First-principles data

an isolated pair of neutral Sr and Pd atoms, lowest electronic state found, relative to the separate atoms; scalar-relativistic PBE0 (remark: not checked against measurements); interatomic potential at 0.3 Å: 10444.6 eV; interatomic potential at 0.35 Å: 7095.9 eV; interatomic potential at 0.4 Å: 5036.0 eV; interatomic potential at 0.45 Å: 3537.4 eV; interatomic potential at 0.5 Å: 2549.4 eV; interatomic potential at 0.6 Å: 1438.4 eV
ferroelectric Pca2_1 Hf<sub>0.5</sub>Zr<sub>0.5</sub>O<sub>2</sub>(001) film sandwiched between W(110) electrodes under short-circuit conditions, 8 cation planes thick, ordered alloy, bcc W strained to fit the film, abrupt single-domain model, polarization counted from cubic fluorite, with 1/2 H added for each outermost cation at its top interface, polarized toward the top interface, at the interface that the polarization points toward; r2SCAN+rVV10 (remark: not checked against measurements); d<sub>int</sub> (last cation plane of the film to first plane of the electrode): 2.61 Å; rumpling of the electrode's first atomic plane: 0.30 Å; Q<sub>Bader</sub>/A of the electrode's nearer half: 1.41 e/nm²; ⟨q<sub>Bader</sub>⟩ of the film's outermost H atoms: -0.51 e; ⟨q<sub>Bader</sub>⟩ of the film's outermost O atoms: -1.26 e; maximum H–cation rumpling at the film's termination (positive for H outward): 1.39 Å
Mg [#194], coherent twin boundary with (10-12) as the twin plane; PBEsol on r2SCAN geometries (remark: not checked against measurements); fault energy per unit area: 129 mJ/m²
α-cristobalite SiO2(101) with 4.9 single silanols per nm², reaction O-InMe2* + H → O-InMe(CH2)* + H2 (hydrogen abstraction by a radical; following O-H* + InMe3 → O-InMe2* + CH4; the grafted In is bonded to one O and one OH of the surface), 1.63 nm² cell; HSE06-D3(BJ)//r2SCAN+rVV10; lowest unoccupied energy level of the product slab with respect to vacuum, without any gaseous by-product: -2.54 eV